DFT results

- cubic iron(110)/body-centered cubic tungsten(110) interface: r²SCAN+rVV10 W_sep 5.70 J/m^2, minimum interfacial distance 2.57 Å, work function of Fe minus that of W 0.188 eV
- tetragonal lutetium orthovanadate (110)/tetragonal tin dioxide (100) interface, lattice match 2: r²SCAN+rVV10 W_sep 2.18 J/m^2, minimum interfacial distance 1.91 Å, interface dipole Δ -0.857 eV
- Cu3Au-type HfIr3(110)/cubic ScPtSb(110) interface: r²SCAN+rVV10 (remark: this method failed a lab check: work of separation) W_sep 3.49 J/m^2
- monoclinic CuAl(001)/stannite-type Cu2CdGeTe4(001) interface: r²SCAN+rVV10 (remark: this method failed a lab check: work of separation) W_sep 1.26 J/m^2
- Fdd2 Ag2O3(010) on F-43m ZnTe(110): r²SCAN+rVV10 W_sep 2.24 J/m^2, minimum interfacial distance 1.87 Å, interface dipole Δ 1.06 eV
- P4/mbm Ta3B2(100) on P6/mmm TaB2(10-12): r²SCAN+rVV10 W_sep 5.44 J/m^2, minimum interfacial distance 1.76 Å, work function of Ta3B2 minus that of TaB2 -0.743 eV
- trigonal MgBe2N2(10-11)/hexagonal gallium nitride (10-10) interface: r²SCAN+rVV10 W_sep 1.68 J/m^2, minimum interfacial distance 1.58 Å, interface dipole Δ -1.56 eV
- molybdenum(110) deposited on zircon-structured zirconium silicate (101): r²SCAN+rVV10 (remark: this method failed a lab check: a work of adhesion's change between two substrates) W_sep 1.74 J/m^2, W_adh (upper limit 2 × metal surface energy) 1.74 J/m^2, equilibrium contact angle 119 degrees
- cubic sodium chloride (110)/monoclinic strontium pyroborate (001) interface: r²SCAN+rVV10 W_sep 0.842 J/m^2, minimum interfacial distance 2.21 Å, interface dipole Δ 0.255 eV
- CrB-type tantalum monoboride (010)/tetragonal CuMnAs(100) interface: r²SCAN+rVV10 W_sep 3.89 J/m^2, minimum interfacial distance 2.35 Å, work function of TaB minus that of CuMnAs 0.173 eV
- orthorhombic copper germanide (100)/rhombohedral lanthanum aluminate (0001) interface: r²SCAN+rVV10 (remark: this method failed a lab check: work of separation) W_sep 0.800 J/m^2
- cubic lanthanum nitride (100)/hexagonal silicon nitride (10-10) interface: r²SCAN+rVV10 W_sep 2.83 J/m^2, minimum interfacial distance 1.71 Å, interface dipole Δ -3.31 eV